Computed values

## WMo3Se8 [P-6m2]
r2SCAN+SOC results
remark: The undoped crystal's own electrons and holes change the coefficient by 10 μV/K or more up to 10¹⁸ per cm³ at 900 K, and the second set's often at heavier doping and lower temperature too. Those values hang on the gap, and on giving electrons and holes the same relaxation time. r2SCAN usually makes a gap too narrow
carrier concentration n = p in the undoped material at 600 K: 1.2e+16 cm^-3
carrier concentration n = p in the undoped material at 900 K: 5.4e+17 cm^-3